{"formula": "monoclinic NbW3SSe7", "sg": "Pm", "case": "neutral Se_W (site 2 of 3), 24-atom cell, μi = μi(pure element)", "xc": "SevenNet-l3i5 (machine-learned potential)", "remark": "doubtful: it includes the strain energy of another functional's geometry", "defect formation energy [eV]": 4.06}
{"formula": "TiCr2", "sg": "Fd-3m", "case": "As substituting for Cr, 1 in 16", "xc": "PBEsol", "remark": "doubtful: the average over energy may be far from the value at the Fermi level itself, and can even change the other way", "electronic DOS in a window of about ±0.4 eV centered on the Fermi energy [states/eV per atom]": 0.775}
{"formula": "orthorhombic ordered Mg0.5Zn0.5S", "sg": "Pnma", "case": "(0 1 0) slab, thickness t = 5.5 Å", "xc": "HISS", "calculated bandgap [eV]": 3.49}
{"formula": "orthorhombic cesium calcium bromide", "sg": "Cmcm", "case": "Tl_Cs, 1 out of 6", "xc": "r²SCAN", "a [Å]": 4.325, "b-axis lattice constant [Å]": 14.82, "unit-cell parameter c [Å]": 11.17, "doped-site bond distance d_avg, averaged over the 8 nearest neighbours [Å]": 3.599, "ΔV_atom/V_atom [%]": -1.119}
{"formula": "tetragonal Al2GeSe", "sg": "I-42d", "case": "(1 1 0) slab, thickness t = 4.1 Å", "xc": "SOGGA", "remark": "doubtful: it includes the strain energy of another functional's geometry", "E_surf [J m-2]": 0.59}
{"formula": "trigonal Zr6CoSe2", "sg": "P31m", "xc": "PBEsol", "electronic DOS in a window of about ±0.4 eV centered on the Fermi energy [states/eV per atom]": 0.741}
{"formula": "orthorhombic Ir6Zn5Ge", "sg": "Cmmm", "case": "(0 1 0) slab, thickness t = 19.1 Å", "xc": "r²SCAN", "calculated bandgap [eV]": 0.00}
{"formula": "cubic Fe11Si5", "sg": "Pm-3m", "case": "Bi_Fe (next to 8 Fe), 1 out of 22", "xc": "PBEsol", "substitution energy [eV]": 4.17}
{"formula": "NaAu3HfTe4", "sg": "P-43m", "case": "neutral Hf vacancy, 36-atom cell", "xc": "r²SCAN", "remark": "doubtful: the moment doesn't fit the electron count, so bands are partly filled on this k-mesh", "calculated widest band gap in the vicinity of the Fermi level [eV]": 0.404, "calculated HOMO-LUMO gap [eV]": 0.000}
{"formula": "orthorhombic CaYCuSTe2", "sg": "Cmcm", "case": "Bi_Te, 1 out of 12", "xc": "r²SCAN", "remark": "doubtful", "calculated widest band gap in the vicinity of the Fermi level [eV]": 0.287}
{"formula": "SrP3", "sg": "C2/m", "case": "Sb substituting for P (site 4 of 4), 1 in 24", "xc": "DD-RSH-CAM", "calculated widest band gap in the vicinity of the Fermi level [eV]": 0.901, "calculated HOMO-LUMO gap [eV]": 0.901}
{"formula": "tetragonal VPt7", "sg": "I4/mmm", "xc": "MEAM (force field)", "remark": "without LO-TO splitting", "highest-frequency Γ mode without LO–TO splitting [cm^-1]": 282}
{"formula": "tetragonal Cu2ZnGeTe4", "sg": "I-4", "case": "Sc_Zn, 1 out of 4", "xc": "HSE06", "remark": "doubtful", "calculated widest band gap in the vicinity of the Fermi level [eV]": 0.658}
{"formula": "Fe4CoNi3Pt4", "sg": "Imm2", "xc": "MACE-MPA-0 (machine-learned potential)", "B0 [GPa]": 211}
{"formula": "orthorhombic CaMg5Cu2", "sg": "Immm", "case": "(0 1 0) slab, thickness t = 8.2 Å", "xc": "PBEsol", "WF [eV]": 3.31}
{"formula": "Sr2Cu2CoO2S2", "sg": "I4/mmm", "case": "(100) surface, 3.8 Å film", "xc": "HSE12", "electronic DOS in a window of about ±0.2 eV centered on the Fermi energy [states/eV per atom]": 0.145, "electron spin polarization in an energy window around EF [%]": -40.75, "largest local magnetic moment (spin contribution) [μB]": 2.510}
{"formula": "monoclinic CaLa3Ti4O12", "sg": "Pm", "case": "S_O (site 7 of 8), 1 out of 24", "xc": "vdW-DF3-opt1", "electronic DOS in a window of about ±0.4 eV centered on the Fermi energy [states/eV per atom]": 0.393}
{"formula": "orthorhombic Y2Ir4NiGa3", "sg": "C222", "xc": "HSE06", "remark": "doubtful: it relaxed to a cell whose proportions differ from the given one's by over 8%", "electronic DOS in a window of about ±0.4 eV centered on the Fermi energy [states/eV per atom]": 0.417}
{"formula": "IrBi2", "sg": "C2/m", "case": "(001) surface, 17.5 Å film", "xc": "HSE06", "remark": "doubtful: it includes the strain energy of another functional's geometry", "E_surf [J m-2]": 0.52}
{"formula": "SrRuRhP2", "sg": "I-4m2", "xc": "r²SCAN+SOC", "electronic DOS in a window of about ±0.2 eV centered on the Fermi energy [states/eV per atom]": 0.306}
{"formula": "CsCl-type TiCo", "case": "Bi_Co, 1 out of 16", "xc": "AM05", "electronic DOS in a window of about ±0.4 eV centered on the Fermi energy [states/eV per atom]": 1.233, "electron spin polarization in an energy window around EF [%]": 3.40, "net magnetic moment of the simulation cell (spin only) [μB]": 8.83, "largest local magnetic moment (spin contribution) [μB]": 0.884}
{"formula": "Ta2W3MoN6", "sg": "Cm", "case": "neutral Ta-on-W antisite (site 3 of 3), 36-atom cell, from the pure elements", "xc": "PBEsol", "defect formation energy [eV]": -1.96}
{"formula": "orthorhombic Cs2AgAs", "sg": "Cmcm", "case": "neutral Cs_Ag, 32 atoms per supercell", "xc": "r²SCAN", "average outward relaxation of the first-neighbor shell around the defect [Å]": 0.365, "maximum displacement of a host atom from its unrelaxed position [Å]": 0.439}
{"formula": "orthorhombic CZTS", "sg": "Pmn21", "case": "Bi_S (site 3 of 3), 1 out of 16", "xc": "r²SCAN50", "calculated widest band gap in the vicinity of the Fermi level [eV]": 2.999, "calculated HOMO-LUMO gap [eV]": 2.999, "net magnetic moment of the simulation cell (spin only) [μB]": 1, "largest local magnetic moment (spin contribution) [μB]": 0.280}
{"formula": "hexagonal YCuSi", "sg": "P-6m2", "case": "(11-20) slab, thickness t = 8.1 Å", "xc": "HSE06", "WF [eV]": 3.83}
{"formula": "rhombohedral Rh3In4", "sg": "R-3m", "case": "(10-11) slab, thickness t = 11.5 Å", "xc": "optB88-vdW", "WF [eV]": 4.41}
{"formula": "BaSr3Hf2Se8", "sg": "Pm", "xc": "r²SCAN", "formation energy from the elements [eV atom⁻¹]": -1.93}
{"formula": "hexagonal Ti6CuGa2", "sg": "P-62m", "xc": "HSE06", "calculated bandgap [eV]": 0.00}
{"formula": "trigonal Cu2In3", "sg": "P-3m1", "case": "Sn_In (11-fold site), 1 out of 18", "xc": "N12", "remark": "doubtful: it includes the strain energy of another functional's geometry", "substitution energy [eV]": -0.09}
{"formula": "orthorhombic Mg2LaNbN4", "sg": "Pmn21", "case": "Ba_La, 1 out of 4", "xc": "HSE06", "substitution energy [eV]": 3.69}
{"formula": "tetragonal KGaPo2", "sg": "I4/mcm", "case": "(1 0 0) slab, thickness t = 8.7 Å", "xc": "optB88-vdW", "VBM depth below vacuum [eV]": 5.00}
{"formula": "L12 AuCu3", "sg": "Pm-3m", "case": "Mn_Cu, 1 out of 24", "xc": "PBEsol", "electronic DOS in a window of about ±0.4 eV centered on the Fermi energy [states/eV per atom]": 0.330, "electron spin polarization in an energy window around EF [%]": -9.68, "net magnetic moment of the simulation cell (spin only) [μB]": 3.901, "largest local magnetic moment (spin contribution) [μB]": 3.750}